{"compound": "GaB2N2P", "space_group": "P3m1", "method": "r2SCAN+rVV10", "E_form [eV/atom]": -0.22}